Simulation summary

formula & symmetry & method & remark & LO phonon at Γ [cm⁻¹] \\
\hline
lithium nickel phosphate & Pnma & RPBE & the highest of several in any direction & 1090 \\
spinel ZnFe2O4 & Fd-3m & PBE+U & the highest of several & 568 \\
cesium hexafluorohafnate & P$\bar{3}$m1 & r2SCAN+rVV10 & the highest of several in any direction & 539 \\
rock-salt TiN & Fm-3m & revTPSS & the same as its TO mode, since it is a metal in this method & 545 \\